According to r²SCAN, a neutral Co vacancy in Mn2Fe2Co2GaAl [P-4m2] (32-atom cell, from the pure elements) (remark: doubtful: it relaxed to a cell whose proportions differ from the given one's by over 8%) has a defect formation energy of 1.64 eV.

According to SOGGA, ordered Y$_{2}$Au$_{3}$Si$_{0.5}$Ge$_{0.5}$ [Fmm2] has a density of states within about 0.4 eV of the Fermi level of 0.476 states/eV per atom.

According to HSEsol, the (100) surface of HfRuPdGa [I-4m2] (4.2 Å film) has a calculated band gap of 0.00 eV.

As measured, undoped Bi2Se3 (tetradymite, R-3m) has a band gap of 0.27 eV (298 K). At the r²SCAN level, the point defect V$_{Se}^{×}$ (4-fold site) in bismuth selenide [P-1] (supercell size: 30 atoms) shows a calculated widest gap near the Fermi level of 0.851 eV and a calculated gap between filled and empty levels of 0.851 eV.

At the PBEsol+D3 level, a freestanding sheet of Po$_{3}$Bi$_{2}$ [R-3m] (2 layers thick) (remark: doubtful: the gap is so narrow that the bands may be crossed or inverted) shows a calculated band gap of 0.10 eV.

At the r²SCAN level, the point defect V$_{Se}^{×}$ in ordered KLiSe$_{0.5}$Te$_{0.5}$ [P4mm] (48-atom supercell, referenced to the pure elements) shows a defect formation energy of 4.95 eV.

According to DSH, the point defect V$_{O}^{×}$ (next to 2 Fe and 1 Sc) in Fe$_{2}$BiScO$_{6}$ [Amm2] (supercell size: 30 atoms) (remark: not the ground state) has a calculated widest gap near the Fermi level of 3.414 eV, a calculated gap between filled and empty levels of 3.414 eV, a net spin moment of the cell of 28 μB and a largest spin moment on one atom of 4.210 μB.

According to LAK, the point defect N$_{i}^{×}$ in Al$_{3}$Ni$_{2}$V [P4/mmm] (supercell size: 24 atoms) has a density of states within about 0.4 eV of the Fermi level of 0.456 states/eV per atom.

At the r2SCAN+rVV10 level, As substituting for Te in NiAs-type MgTe [P63/mmc] (1 in 24) shows a substitution energy of 1.73 eV.

At the HISS level, a thin film exposing the (100) face of Ag$_{3}$Au$_{4}$Pd (approximately 10 Å in thickness, {110}-oriented in the parent tetragonal frame, cadmium in place of the outermost silver) shows a calculated band gap of 0.00 eV.

According to optPBE-vdW, Pt$_{22}$Al$_{2}$Rh$_{3}$ [P1] (distant dopant pair) has a density of states within about 0.4 eV of the Fermi level of 1.220 states/eV per atom.

At the PBEsol level, C3Sn3Si2 [Cm] shows a hole mass (harmonic mean over directions) of 0.276 m_e.

At the optPBE-vdW level, Cu substituting for Zn in Ba2IrZnN [P4/mmm] (25% Cu) shows a density of states within about 0.4 eV of the Fermi level of 0.521 states/eV per atom.

At the r²SCAN level, the NiRb$_{2}$As$_{2}$ (100) surface [Cmcm] (10.2 Å thick layer) shows a calculated band gap of 0.00 eV.

According to PBEsol, Ti2InN [R3m] has a density of states within about 0.4 eV of the Fermi level of 0.524 states/eV per atom.

According to MS-B86bl, the point defect Pb$_{In}$ in Ga$_{2}$InAs$_{3}$ [P1] (substitution level 1/6) (remark: doubtful: it includes the strain energy of another functional's geometry) has a substitution energy of 1.05 eV.

According to r²SCAN, the AgPd$_{2}$La$_{3}$ (11-20) surface [R-3c] (11.5 Å thick layer) has a work function of 2.49 eV.

According to GW (G₀W₀@r2SCAN), the point defect V$_{O}^{×}$ (site 3 of 5) in Cd$_{5}$B$_{3}$O$_{9}$Cl [Cm] (supercell size: 36 atoms) has a calculated widest gap near the Fermi level of 3.074 eV and a calculated gap between filled and empty levels of 3.074 eV.

According to MACE-MPA-0 (machine-learned potential), the ordered Hf$_{0.8}$Ti$_{0.2}$C (100) surface [I4/m] (7.2 Å thick layer) has a surface energy of 2.59 J/m².

At the PBEsol level, the RuGeSi (001) surface [P4/nmm] (10.7 Å thick layer) (remark: doubtful) shows a work function of 4.72 eV.

At the HSE06 level, the point defect Nb$_{Zr}$ in Zr$_{3}$O [P6$_{3}$22] (substitution level 1/18) shows a substitution energy of 0.78 eV.

According to SCAN+rVV10, ordered Si$_{0.5}$Sn$_{0.5}$ [I2$_{1}$3] has a density of states within about 0.2 eV of the Fermi level of 0.347 states/eV per atom.

At the r2SCAN+D3(BJ) level, Ga substituting for V in 1T-VS2 [P-3m1] (1 in 9) shows a lattice constant a of 3.275 Å, a lattice constant c of 5.679 Å, a mean distance from the doped site to its 6 nearest neighbours of 2.396 Å and a change in volume per atom of 1.343 %.

At the r2SCAN+D3(BJ) level, Ti$_{3}$Se$_{4}$STe [Cm] shows a density of 5.093 g/cm³, a mean distance to the nearest neighbour of 2.503 Å, a lattice constant a of 6.144 Å, a lattice constant b of 10.65 Å, a lattice constant c of 6.174 Å and a β of the conventional cell of 90.97 °.

According to r2SCAN+rVV10, Nb$_{2}$TaLiO$_{8}$ [P-1] (remark: doubtful) has a hole mass (harmonic mean over directions) of 2.245 m_e.

At the BEEF-vdW level, the ordered CoIn$_{0.2}$Al$_{0.8}$ (110) surface [P4/mmm] (4.0 Å thick layer) shows a calculated band gap of 0.00 eV.

According to rev-vdW-DF2, the magnesium silicide (10-10) surface [P-62m] (12.2 Å thick layer) (remark: doubtful: it includes the strain energy of another functional's geometry) has a surface energy of 0.99 J/m².

At the SOGGA level, NdCuGa₃(100) surface [I4mm] (t_film = 4.2 Å) shows a spin polarisation near the Fermi level of 63.98 % and a largest spin moment on one atom of 3.135 μB.

At the PBEsol level, the point defect N$_{i}^{×}$ in Ba$_{4}$NaB$_{3}$N$_{6}$ [Im-3m] (supercell size: 28 atoms) shows a net spin moment of the cell of 1 μB and a largest spin moment on one atom of 0.257 μB.

At the HSE06 level, the tetratantalum hafnium pentacarbide (100) surface [I4/m] (10.6 Å thick layer) shows a density of states within about 0.2 eV of the Fermi level of 0.263 states/eV per atom.

At the HSE06 level, the (001) surface of CoAsTe [P213] (11.8 Å film) shows a surface energy of 0.91 J/m².

At the r2SCAN+D3(BJ) level, a neutral Te-on-Sb antisite (site 2 of 3) in ScSbSeTe2 [P1] (30-atom cell) shows a mean outward shift of the defect site's first shell of neighbours of 0.024 Å and a largest shift of a host atom of 0.120 Å.